First-principles data

Formula	System	Method	Remark	Result
gaseous ZnMe(NC4H8)	name: methyl(pyrrolidino)zinc	G0W0@ωB97X-D3(BJ)//ωB97X-D3(BJ)	-	binding energy of occupied level 1, counted from the highest, with levels of like energy grouped 7.7 eV
gaseous Pt(OAc)2	name: bis(acetato)platinum	G0W0@ωB97X-D3(BJ)//ωB97X-D3(BJ)	not checked against measurements	binding energy of occupied level 1, counted from the highest, with levels of like energy grouped 9.0 eV; binding energy of occupied level 2, counted from the highest, with levels of like energy grouped 9.1 eV; binding energy of occupied level 3, counted from the highest, with levels of like energy grouped 9.3 eV; binding energy of occupied level 4, counted from the highest, with levels of like energy grouped 10.0 eV; binding energy of occupied level 5, counted from the highest, with levels of like energy grouped 11.3 eV; binding energy of occupied level 6, counted from the highest, with levels of like energy grouped 11.7 eV
gaseous GeH2F2	name: difluorogermane	G0W0@ωB97X-D3(BJ)//ωB97X-D3(BJ)	-	binding energy of occupied level 1, counted from the highest, with levels of like energy grouped 13.2 eV; binding energy of occupied level 2, counted from the highest, with levels of like energy grouped 14.7 eV; binding energy of occupied level 3, counted from the highest, with levels of like energy grouped 14.8 eV; binding energy of occupied level 4, counted from the highest, with levels of like energy grouped 15.1 eV; binding energy of occupied level 5, counted from the highest, with levels of like energy grouped 16.2 eV; binding energy of occupied level 6, counted from the highest, with levels of like energy grouped 16.2 eV
gaseous TaF3(OH)	name: trifluoro(hydroxo)tantalum	G0W0@ωB97X-D3(BJ)//ωB97X-D3(BJ)	not checked against measurements	binding energy of occupied level 1, counted from the highest, with levels of like energy grouped 8.3 eV; binding energy of occupied level 2, counted from the highest, with levels of like energy grouped 13.3 eV; binding energy of occupied level 3, counted from the highest, with levels of like energy grouped 13.7 eV; binding energy of occupied level 4, counted from the highest, with levels of like energy grouped 14.8 eV; binding energy of occupied level 5, counted from the highest, with levels of like energy grouped 15.2 eV; binding energy of occupied level 6, counted from the highest, with levels of like energy grouped 15.6 eV
gaseous InMe(SiMe3)	name: methyl(trimethylsilyl)indium	G0W0@ωB97X-D3(BJ)//ωB97X-D3(BJ)	not checked against measurements	binding energy of occupied level 1, counted from the highest, with levels of like energy grouped 6.4 eV; binding energy of occupied level 2, counted from the highest, with levels of like energy grouped 8.2 eV; binding energy of occupied level 3, counted from the highest, with levels of like energy grouped 8.7 eV; binding energy of occupied level 4, counted from the highest, with levels of like energy grouped 10.9 eV; binding energy of occupied level 5, counted from the highest, with levels of like energy grouped 11.6 eV; binding energy of occupied level 6, counted from the highest, with levels of like energy grouped 12.2 eV
gaseous InMe(tBu)	name: (tert-butyl)(methyl)indium	G0W0@ωB97X-D3(BJ)//ωB97X-D3(BJ)	not checked against measurements	binding energy of occupied level 1, counted from the highest, with levels of like energy grouped 6.7 eV; binding energy of occupied level 2, counted from the highest, with levels of like energy grouped 8.0 eV; binding energy of occupied level 3, counted from the highest, with levels of like energy grouped 8.7 eV; binding energy of occupied level 4, counted from the highest, with levels of like energy grouped 11.4 eV; binding energy of occupied level 5, counted from the highest, with levels of like energy grouped 11.7 eV; binding energy of occupied level 6, counted from the highest, with levels of like energy grouped 12.0 eV
gaseous PdI	name: palladium monoiodide	G0W0@ωB97X-D3(BJ)//ωB97X-D3(BJ)	not checked against measurements	binding energy of occupied level 1, counted from the highest, with levels of like energy grouped 8.8 eV; binding energy of occupied level 2, counted from the highest, with levels of like energy grouped 9.5 eV; binding energy of occupied level 3, counted from the highest, with levels of like energy grouped 10.2 eV; binding energy of occupied level 4, counted from the highest, with levels of like energy grouped 10.7 eV; binding energy of occupied level 5, counted from the highest, with levels of like energy grouped 10.8 eV; binding energy of occupied level 6, counted from the highest, with levels of like energy grouped 11.2 eV
gaseous Co(CO)2(NO)(CNMe)	name: dicarbonyl(methyl isocyanide)(nitrosyl)cobalt	G0W0@ωB97X-D3(BJ)//ωB97X-D3(BJ)	not checked against measurements; spin-contaminated	binding energy of occupied level 1, counted from the highest, with levels of like energy grouped 7.5 eV; binding energy of occupied level 2, counted from the highest, with levels of like energy grouped 7.6 eV; binding energy of occupied level 3, counted from the highest, with levels of like energy grouped 7.7 eV; binding energy of occupied level 4, counted from the highest, with levels of like energy grouped 8.3 eV; binding energy of occupied level 5, counted from the highest, with levels of like energy grouped 8.4 eV; binding energy of occupied level 6, counted from the highest, with levels of like energy grouped 9.3 eV
gaseous HfCl2(OH)	name: dichloro(hydroxo)hafnium	G0W0@ωB97X-D3(BJ)//ωB97X-D3(BJ)	not checked against measurements	binding energy of occupied level 1, counted from the highest, with levels of like energy grouped 7.5 eV; binding energy of occupied level 2, counted from the highest, with levels of like energy grouped 11.9 eV; binding energy of occupied level 3, counted from the highest, with levels of like energy grouped 12.2 eV; binding energy of occupied level 4, counted from the highest, with levels of like energy grouped 12.5 eV; binding energy of occupied level 5, counted from the highest, with levels of like energy grouped 13.0 eV; binding energy of occupied level 6, counted from the highest, with levels of like energy grouped 13.4 eV
gaseous Rh(Me-amd)(cod)	name: (1,5-cyclooctadiene)(N,N'-dimethylacetamidinato)rhodium	G0W0@ωB97X-D3(BJ)//ωB97X-D3(BJ)	not checked against measurements	binding energy of occupied level 1, counted from the highest, with levels of like energy grouped 7.0 eV; binding energy of occupied level 2, counted from the highest, with levels of like energy grouped 7.2 eV; binding energy of occupied level 3, counted from the highest, with levels of like energy grouped 7.8 eV; binding energy of occupied level 4, counted from the highest, with levels of like energy grouped 7.8 eV; binding energy of occupied level 5, counted from the highest, with levels of like energy grouped 8.6 eV; binding energy of occupied level 6, counted from the highest, with levels of like energy grouped 9.1 eV
gaseous V(NEtMe)	name: (ethylmethylamido)vanadium	G0W0@ωB97X-D3(BJ)//ωB97X-D3(BJ)	not checked against measurements	binding energy of occupied level 1, counted from the highest, with levels of like energy grouped 6.3 eV; binding energy of occupied level 2, counted from the highest, with levels of like energy grouped 7.2 eV; binding energy of occupied level 3, counted from the highest, with levels of like energy grouped 7.5 eV; binding energy of occupied level 4, counted from the highest, with levels of like energy grouped 8.1 eV; binding energy of occupied level 5, counted from the highest, with levels of like energy grouped 10.9 eV; binding energy of occupied level 6, counted from the highest, with levels of like energy grouped 12.3 eV
gaseous SiHMe(OEt)2	name: diethoxy(methyl)silane (DEMS)	G0W0@ωB97X-D3(BJ)//ωB97X-D3(BJ)	-	binding energy of occupied level 1, counted from the highest, with levels of like energy grouped 10.6 eV; binding energy of occupied level 2, counted from the highest, with levels of like energy grouped 10.8 eV; binding energy of occupied level 3, counted from the highest, with levels of like energy grouped 11.9 eV; binding energy of occupied level 4, counted from the highest, with levels of like energy grouped 12.1 eV; binding energy of occupied level 5, counted from the highest, with levels of like energy grouped 13.0 eV; binding energy of occupied level 6, counted from the highest, with levels of like energy grouped 13.6 eV